Task: estimate the r2SCAN result for Cu<sub>3</sub>Ru<sub>4</sub>O<sub>12</sub> (Im-3).
Answer: K<sub>0</sub> 241 GPa

Q: What does r2SCAN give for Pt3Cu2Ga2 (Ibam)?
A: The ΔH<sub>f</sub> is -0.43 eV/atom.

Task: estimate the r2SCAN+rVV10 result for KHTe<sub>2</sub>O<sub>6</sub>F<sub>2</sub> (P1).
Answer: calculated band gap E<sub>g</sub> 2.22 eV

Q: What does r2SCAN+rVV10 give for CsTi<sub>11</sub>Bi<sub>3</sub> (P-3m1)?
A: The K<sub>0</sub> is 53 GPa.